Computed values

## layer of adsorbed N atoms on Si/Ti-terminated C54 TiSi<sub>2</sub>(131) (lattice parameters a < b < c), in-plane cell area 1.11 nm²
RPBE//rev-vdW-DF2 results
remark: not checked against measurements; lies above a mixture of thinner and denser layers in rev-vdW-DF2
mean reaction energy per adsorbate for forming the adlayer from N<sub>2</sub>(g), at 5.4 nm⁻²: -0.81 eV

## CH<sub>3</sub>C* adlayer on hexagonal MoSi<sub>2</sub>(10-11) (Si termination), in-plane cell area 1.07 nm²
RPBE//rev-vdW-DF2 results
remark: not checked against measurements; the surface itself rearranges
average formation energy per adsorbate at a coverage of 7.5 nm⁻², relative to gas-phase CH<sub>4</sub> and H<sub>2</sub>: 2.64 eV
average formation energy per adsorbate at a coverage of 8.4 nm⁻², relative to gas-phase CH<sub>4</sub> and H<sub>2</sub>: 2.73 eV
average formation energy per adsorbate at a coverage of 9.4 nm⁻², relative to gas-phase CH<sub>4</sub> and H<sub>2</sub>: 3.01 eV
average formation energy per adsorbate at a coverage of 10.3 nm⁻², relative to gas-phase CH<sub>4</sub> and H<sub>2</sub>: 3.24 eV

## CH<sub>3</sub>C adlayer on Al-terminated RuAl(100), in-plane cell area 1.07 nm²
r²SCAN+rVV10//rev-vdW-DF2 results
remark: not checked against measurements
average formation energy per adsorbate at a coverage of 7.4 nm⁻², relative to gas-phase CH<sub>4</sub> and H<sub>2</sub>: 3.02 eV
average formation energy per adsorbate at a coverage of 8.4 nm⁻², relative to gas-phase CH<sub>4</sub> and H<sub>2</sub>: 3.04 eV

## NH<sub>2</sub> on Rh(211), in-plane cell area 1.07 nm²
rev-vdW-DF2 results
remark: the surface itself rearranges; lies above a mixture of thinner and denser layers in rev-vdW-DF2
average formation energy per adsorbate at a coverage of 13.1 nm⁻², relative to gas-phase NH<sub>3</sub> and H<sub>2</sub>: 0.02 eV

## an adlayer of (CH3)3CN on Mo(321), 1.11 nm² cell
optB88-vdW//rev-vdW-DF2 results
remark: not checked against measurements
adlayer formation energy per adsorbate at 0.9 nm⁻², from CH<sub>4</sub>(g), NH<sub>3</sub>(g) and H<sub>2</sub>(g): 0.74 eV
adlayer formation energy per adsorbate at 1.8 nm⁻², from CH<sub>4</sub>(g), NH<sub>3</sub>(g) and H<sub>2</sub>(g): 0.71 eV
adlayer formation energy per adsorbate at 2.7 nm⁻², from CH<sub>4</sub>(g), NH<sub>3</sub>(g) and H<sub>2</sub>(g): 0.73 eV
adlayer formation energy per adsorbate at 3.6 nm⁻², from CH<sub>4</sub>(g), NH<sub>3</sub>(g) and H<sub>2</sub>(g): 0.84 eV
adlayer formation energy per adsorbate at 4.5 nm⁻², from CH<sub>4</sub>(g), NH<sub>3</sub>(g) and H<sub>2</sub>(g): 1.42 eV

## atomic B adlayer on Ru(10-11), in-plane cell area 0.93 nm²
optB88-vdW//rev-vdW-DF2 results
average formation energy per adsorbate at a coverage of 22.7 nm⁻², relative to gas-phase BH<sub>3</sub> and H<sub>2</sub>: -1.24 eV
average formation energy per adsorbate at a coverage of 23.8 nm⁻², relative to gas-phase BH<sub>3</sub> and H<sub>2</sub>: -1.23 eV

## CH<sub>3</sub>O on γ-phase TiAl(110) with Al termination, in-plane cell area 1.37 nm²
RPBE//rev-vdW-DF2 results
remark: not checked against measurements
adlayer formation energy per adsorbate at 0.7 nm⁻², from CH<sub>4</sub>(g), H<sub>2</sub>O(g) and H<sub>2</sub>(g): 0.47 eV
adlayer formation energy per adsorbate at 2.9 nm⁻², from CH<sub>4</sub>(g), H<sub>2</sub>O(g) and H<sub>2</sub>(g): 0.55 eV
adlayer formation energy per adsorbate at 4.4 nm⁻², from CH<sub>4</sub>(g), H<sub>2</sub>O(g) and H<sub>2</sub>(g): 0.53 eV
adlayer formation energy per adsorbate at 8.8 nm⁻², from CH<sub>4</sub>(g), H<sub>2</sub>O(g) and H<sub>2</sub>(g): 0.71 eV

## C<sub>2</sub>H<sub>5</sub> on Ir(111), in-plane cell area 1.03 nm²
r²SCAN+rVV10//rev-vdW-DF2 results
remark: a forced packing, past saturation
average formation energy per adsorbate at a coverage of 9.7 nm⁻², relative to gas-phase CH<sub>4</sub> and H<sub>2</sub>: 1.98 eV

## an adlayer of CHC on Co(0001), 0.85 nm² cell
r²SCAN+rVV10//rev-vdW-DF2 results
remark: not checked against measurements
average formation energy per adsorbate at a coverage of 1.2 nm⁻², relative to gas-phase CH<sub>4</sub> and H<sub>2</sub>: 2.75 eV

## NH on W(110), in-plane cell area 1.14 nm²
rev-vdW-DF2 results
average formation energy per adsorbate at a coverage of 12.3 nm⁻², relative to gas-phase NH<sub>3</sub> and H<sub>2</sub>: -1.37 eV
average formation energy per adsorbate at a coverage of 14.1 nm⁻², relative to gas-phase NH<sub>3</sub> and H<sub>2</sub>: -1.30 eV

## layer of adsorbed N atoms on Ni/Si-terminated NiSi(010) (lattice parameters b < a < c), in-plane cell area 1.16 nm²
optB88-vdW//rev-vdW-DF2 results
remark: not checked against measurements
mean reaction energy per adsorbate for forming the adlayer from N<sub>2</sub>(g), at 0.9 nm⁻²: -1.06 eV
mean reaction energy per adsorbate for forming the adlayer from N<sub>2</sub>(g), at 3.5 nm⁻²: -1.08 eV
mean reaction energy per adsorbate for forming the adlayer from N<sub>2</sub>(g), at 5.2 nm⁻²: -1.06 eV
mean reaction energy per adsorbate for forming the adlayer from N<sub>2</sub>(g), at 6.9 nm⁻²: -1.06 eV

## Cl-covered Al<sub>3</sub>Ti(110) surface with Al termination (atomic Cl adlayer), in-plane cell area 1.4 nm²
r²SCAN+rVV10//rev-vdW-DF2 results
remark: not checked against measurements; the surface itself rearranges; may be far too high, as forms that rebuild the surface were set aside
mean reaction energy per adsorbate for forming the adlayer from Cl<sub>2</sub>(g), at 10.0 nm⁻²: -2.31 eV
mean reaction energy per adsorbate for forming the adlayer from Cl<sub>2</sub>(g), at 11.4 nm⁻²: -2.16 eV
mean reaction energy per adsorbate for forming the adlayer from Cl<sub>2</sub>(g), at 12.9 nm⁻²: -2.06 eV